First-principles data

1. monoclinic magnesium metasilicate (MgSiO₃) [No. 12]: r2SCAN, of the electrons alone, at long wavelengths n 1.675, linear birefringence 0.037; vs expt.: MgSiO3 (clinoenstatite): refractive index 1.66 (at 589 nm, single value); MgSiO3 (enstatite, Pbca): size of the birefringence 0.009 (single crystal, at 589 nm, natural gem mineral)
2. high-cristobalite aluminum orthophosphate: r2SCAN, of the electrons alone, at long wavelengths n 1.397, linear birefringence 0.000; vs expt.: AlPO4 (cristobalite type): refractive index 1.465 (at 589 nm)